Simulation summary

At the PET-OMat-S+D3(BJ) (machine-learned potential) level, TiZrS2Se2 in P3m1 shows a single-crystal elastic constant C44 of 16.64 GPa and a Poisson's ratio (Hill) of 0.225.
According to PET-MAD-S 1.6 (machine-learned potential), TeMoO6 in P4mm has a single-crystal elastic constant C44 of 65.42 GPa, a Poisson's ratio (Hill) of 0.241, a longitudinal wave speed c_L in a polycrystal of 8.271 km s⁻¹, a shear sound speed (polycrystalline) of 4.831 km s⁻¹ and a Debye characteristic temperature from elastic data of 666.4 K.
According to GGA-PBEsol, K4PtNiH4 in P4/mmm has a single-crystal elastic constant C44 of 7.44 GPa.
At the PET-MAD-S 1.6 (machine-learned potential) level, ZrMoC2 in P4/mmm shows a single-crystal elastic constant C44 of 102.5 GPa, a Poisson's ratio (Hill) of 0.288, a longitudinal wave speed c_L in a polycrystal of 7.428 km s⁻¹, a shear sound speed (polycrystalline) of 4.054 km s⁻¹ and a Debye characteristic temperature from elastic data of 595.6 K.
At the PET-OMat-S (machine-learned potential) level, Zr3Sn3N8 in R3 shows a single-crystal elastic constant C44 of 30.60 GPa, a Poisson's ratio (Hill) of 0.374, a longitudinal wave speed c_L in a polycrystal of 5.396 km s⁻¹, a shear sound speed (polycrystalline) of 2.424 km s⁻¹ and a Debye characteristic temperature from elastic data of 323.8 K.
At the PET-OMat-S (machine-learned potential) level, Ge3Hf3N8 in R3 shows a single-crystal elastic constant C44 of 44.94 GPa, a Poisson's ratio (Hill) of 0.411, a longitudinal wave speed c_L in a polycrystal of 4.947 km s⁻¹, a shear sound speed (polycrystalline) of 1.926 km s⁻¹ and a Debye characteristic temperature from elastic data of 272.1 K.
According to LDA, rocksalt hafnium nitride in Fm-3m has a single-crystal elastic constant C44 of 128.2 GPa, a Poisson's ratio (Hill) of 0.259, a longitudinal wave speed c_L in a polycrystal of 6.176 km s⁻¹, a shear sound speed (polycrystalline) of 3.521 km s⁻¹ and a Debye characteristic temperature from elastic data of 521.5 K. As measured, HfN (Fm-3m) has a C44 of 150 GPa (rock salt), a Poisson's ratio of 0.25 (cubic) and a Debye temperature of 291 K (NaCl type, 298 K, diffraction, X-ray Debye-Waller factors).
According to SevenNet-0 (machine-learned potential), Na2As2SnS6 in P-3 has a single-crystal elastic constant C44 of 3.44 GPa, a Poisson's ratio (Hill) of 0.329, a longitudinal wave speed c_L in a polycrystal of 3.154 km s⁻¹, a shear sound speed (polycrystalline) of 1.594 km s⁻¹ and a Debye characteristic temperature from elastic data of 185.0 K.
According to PET-OMat-S (machine-learned potential), Sc2AlGa2N5 in R3m has a single-crystal elastic constant C44 of 87.69 GPa, a Poisson's ratio (Hill) of 0.274, a longitudinal wave speed c_L in a polycrystal of 8.028 km s⁻¹, a shear sound speed (polycrystalline) of 4.480 km s⁻¹ and a Debye characteristic temperature from elastic data of 684.2 K.
At the BLYP level, ordered CdSe0.5Te0.5 in P3m1 shows a single-crystal elastic constant C44 of 11.17 GPa, a Poisson's ratio (Hill) of 0.341, a longitudinal wave speed c_L in a polycrystal of 3.199 km s⁻¹, a shear sound speed (polycrystalline) of 1.571 km s⁻¹ and a Debye characteristic temperature from elastic data of 160.4 K.
According to LDA, ordered In0.5Ga0.5Sb in P3m1 (remark: doubtful) has a single-crystal elastic constant C44 of 20.96 GPa, a Poisson's ratio (Hill) of 0.291, an empirically estimated Vickers hardness of 3.638 GPa, a longitudinal wave speed c_L in a polycrystal of 3.777 km s⁻¹, a shear sound speed (polycrystalline) of 2.051 km s⁻¹ and a Debye characteristic temperature from elastic data of 216.8 K.
According to PBE+D3(BJ), ordered Zr0.5Ti0.5S2 in P-3m1 has a single-crystal elastic constant C44 of 15.95 GPa and a Poisson's ratio (Hill) of 0.198.